DFT results

* tetragonal (P42/nmc) ZrO2, clamped to the polar phase's (111) plane at +3% biaxial strain, in its own lowest orientation: r²SCAN+rVV10 (remark: the tetragonal cell is distorted, and is tetragonal only on average; the atoms moved further after the cell was relaxed, which leaves some stress) mean Born effective charge of Zr 5.36 e, mean Born effective charge of O -2.68 e